Calculated properties

crystal	space group	system	functional	result
InSiTe3	P-31m, No. 162	+1.6% biaxial strain in the (0001) plane	MACE-MPA-0+D3(BJ) (machine-learned potential)	atomic volume 31 Å3/atom
Rb2TlTaSe4 (rubidium thallium tantalum selenide)	I-42m, No. 121	-	TM	hole conductivity effective mass (directional harmonic mean) 0.992 m_0